Calculated properties

- ThAl2Ge2 (space group P-3m1): DFT (r2SCAN) logarithmic average phonon frequency ω_log in r2SCAN 11.0 meV, λ_L (clean limit, r2SCAN) 55 nm, intrinsic coherence length ξ_0 from r²SCAN 514 nm, Fermi-surface variation of the superconducting energy gap Δ calculated with r2SCAN 37 %, λ_ep⟨(ħω)²⟩ with the r²SCAN functional 161 meV²
- Nb4SnB2S (space group P-6m2): PBEsol, fully quasi-harmonic direction-averaged CLTE (PBEsol, full QHA, T = 300 K) 6.6 ×10⁻⁶ K⁻¹
- KCdSb (space group P4/nmm): DFT (r2SCAN) ρ 4.70 g/cm3, atomisation energy per atom 2.02 eV per atom
- MgNi2Be2 (space group I4/mmm): DFT (r2SCAN) E_form 0.0 eV per atom
- PbClF (space group F-43m): DFT (PBEsol) optical dielectric constant 4.10, frequency of the lowest Γ-point optical mode 31 1/cm, highest Γ-point phonon frequency including LO–TO splitting 236 1/cm
- Ba2NCl (space group R-3m): r2SCAN+rVV10 magnetic moment 0.0 Bohr magnetons per atom
- Ti5Se4 (space group I4/m): r2SCAN, for the best-conducting or the mean polarisation lowest plasmon excitation energy (polarization-averaged or polarized along the best-conducting direction) 20.91 eV
- Cs2LiBiBr6 (space group Fm-3m): r2SCAN+rVV10 magnetic moment 0.0 Bohr magnetons per atom